First-principles data

| Compound | Space group | System | Theory | Hole conductivity effective mass (directional harmonic mean) [mₑ] | Strain energy [meV per atom] | Shear stress component [GPa] |
|---|---|---|---|---|---|---|
| ordered Mg₀.₂₅Cd₀.₂₅Zn₀.₅O | Pm, monoclinic | under +1.5% shear between [100] and [010] | WC | 0.530 | 0.271 | 0.459 |